Computed values

HSEsol run on rutile tin dioxide, H–Zn complex (H_i–Zn_Sn), minimum-energy configuration at every charge state (remark: not checked against measurements) finished: relaxation volume of the defect with charge -1, electron chemical potential at the VBM = 2.7 Å³, relaxation volume in charge state -1 with the Fermi level at the conduction band minimum = -5.8 Å³, rate of change of the formation energy with equibiaxial tensile strain in (001), charge -1, Fermi level at the top of the valence band = -78 meV/%, strain derivative of the defect formation energy for uniaxial stress along [100] (tensile strain positive), charge state -1, EF at the VBM, minimum over defect orientations = -19 meV/%, upper limit over orientations of the formation energy vs. tensile strain slope, uniaxial stress along [100], charge -1, Fermi energy at the valence band edge = -12 meV/%
DD-r2SCAN run on zinc-blende GaP [F-43m], vanadium (V, which isn't a vacancy) on Ga's site, in its lowest form at each charge (remark: not checked against measurements) finished: relaxation volume of the defect with charge -1, electron chemical potential at the VBM = 3.9 Å³, relaxation volume in charge state -1 with the Fermi level at the conduction band minimum = 6.7 Å³, rate of change of the formation energy with equibiaxial tensile strain in (001), charge -1, Fermi level at the top of the valence band = -25 meV/%, strain derivative of the defect formation energy for uniaxial stress along [110] (tensile strain positive), charge state -1, EF at the VBM, minimum over defect orientations = -25 meV/%, upper limit over orientations of the formation energy vs. tensile strain slope, uniaxial stress along [110], charge -1, Fermi energy at the valence band edge = 1 meV/%
r²SCAN run on Ni3Si (trinickel silicide) [Pm-3m], I hopping between interstitial positions, kick-out geometry at rest (I replaces Si, which is ejected), at the highest saddle point of 3D diffusion, nearest neighbours 8 Ni + 2 Si, Ni host atoms relaxed off their sites (remark: rough, from a coarse k-mesh) finished: Ω_rel = 36.6 Å³
HSE run on MgO (magnesium oxide) [Fm-3m], Na–B complex (NaMg–BMg), minimum-energy configuration at every charge state (remark: not checked against measurements) finished: relaxation volume of the defect with charge +1, electron chemical potential at the VBM = 9.0 Å³, relaxation volume in charge state +1 with the Fermi level at the conduction band minimum = 19.4 Å³
r²SCAN run on MoP (molybdenum phosphide) [P-6m2], Cl hopping between interstitial positions, kick-out of P by Cl, highest saddle for diffusion along [001], Cl coordinated by 4 Mo and 2 P, host P atoms displaced from their lattice sites (remark: rough, from a coarse k-mesh) finished: Ω_rel = 26.6 Å³
DD-r2SCAN run on zinc-blende indium phosphide, In self-interstitial (In_i), minimum-energy configuration at every charge state finished: relaxation volume of the defect with charge +1, electron chemical potential at the VBM = 31.5 Å³, relaxation volume in charge state +1 with the Fermi level at the conduction band minimum = 45.6 Å³, rate of change of the formation energy with equibiaxial tensile strain in (001), charge +1, Fermi level at the top of the valence band = -127 meV/%, dE_f/dε (uniaxial stress ∥ [110], tensile ε > 0, q = +1, EF = E_VBM) = -63 meV/%
DD-r2SCAN run on ordered Hf0.5Zr0.5O2 [Pc], W–La complex (WHf–LaHf), ordered alloy, ground-state structure in each charge state (remark: not checked against measurements) finished: defect relaxation volume for q = 0 = 10.1 Å³
DD-r2SCAN run on bixbyite indium oxide [Ia-3], Ga atom occupying an In lattice site (GaIn), minimum-energy configuration at every charge state (remark: not checked against measurements) finished: defect relaxation volume for q = 0 = -8.3 Å³, slope of the defect formation energy versus biaxial strain in the (001) plane (tensile positive) for charge state 0 = 96 meV/%, strain derivative of the defect formation energy for uniaxial stress along [110] (tensile strain positive), charge state 0, minimum over defect orientations = 24 meV/%, highest slope of formation energy vs. tensile strain among defect orientations, uniaxial stress along [110], charge 0 = 42 meV/%
r²SCAN run on o-hafnium oxide [Pca2_1], Ta–Si complex (TaHf–SiHf), minimum-energy configuration at every charge state (remark: not checked against measurements) finished: relaxation volume of the defect with charge +1, electron chemical potential at the VBM = -2.6 Å³, relaxation volume in charge state +1 with the Fermi level at the conduction band minimum = -0.8 Å³, rate of change of the formation energy with equibiaxial tensile strain in (001), charge +1, Fermi level at the top of the valence band = -50 meV/%, dE_f/dε (uniaxial stress ∥ [100], tensile ε > 0, q = +1, EF = E_VBM) = -94 meV/%
r²SCAN run on wurtzite GaN [P63mc], Be on Ga's site next to Be on Ga's site, in its lowest form at each charge (remark: the pair may not be bound; not checked against measurements) finished: relaxation volume of the defect with charge -2, electron chemical potential at the VBM = -13.2 Å³, relaxation volume in charge state -2 with the Fermi level at the conduction band minimum = -24.7 Å³, rate of change of the formation energy with equibiaxial tensile strain in (001), charge -2, Fermi level at the top of the valence band = 309 meV/%, strain derivative of the defect formation energy for uniaxial stress along [100] (tensile strain positive), charge state -2, EF at the VBM, minimum over defect orientations = 101 meV/%, upper limit over orientations of the formation energy vs. tensile strain slope, uniaxial stress along [100], charge -2, Fermi energy at the valence band edge = 106 meV/%
DD-r2SCAN run on germanium-I, substitutional Ag dopant (AgGe), minimum-energy configuration at every charge state (remark: the spin is unsure) finished: relaxation volume of the defect with charge +1, electron chemical potential at the VBM = 5.4 Å³, relaxation volume in charge state +1 with the Fermi level at the conduction band minimum = 13.1 Å³, (dE_f/dε_∥)_min over orientations, (001) biaxial strain, tension positive, q = +1, EF = E_VBM = -100 meV/%, maximum dE_f/dε over defect orientations for biaxial tensile strain in the (001) plane, q = +1, EF at the VBM = 103 meV/%, strain derivative of the defect formation energy for uniaxial stress along [110] (tensile strain positive), charge state +1, EF at the VBM, minimum over defect orientations = -49 meV/%, upper limit over orientations of the formation energy vs. tensile strain slope, uniaxial stress along [110], charge +1, Fermi energy at the valence band edge = 51 meV/%
r²SCAN run on zinc-blende boron nitride, Mg–C complex (MgB–CN), minimum-energy configuration at every charge state (remark: not checked against measurements) finished: relaxation volume of the defect with charge +1, electron chemical potential at the VBM = 11.8 Å³, relaxation volume in charge state +1 with the Fermi level at the conduction band minimum = 12.4 Å³, (dE_f/dε_∥)_min over orientations, (001) biaxial strain, tension positive, q = +1, EF = E_VBM = -542 meV/%, maximum dE_f/dε over defect orientations for biaxial tensile strain in the (001) plane, q = +1, EF at the VBM = -281 meV/%, strain derivative of the defect formation energy for uniaxial stress along [110] (tensile strain positive), charge state +1, EF at the VBM, minimum over defect orientations = -307 meV/%, upper limit over orientations of the formation energy vs. tensile strain slope, uniaxial stress along [110], charge +1, Fermi energy at the valence band edge = -92 meV/%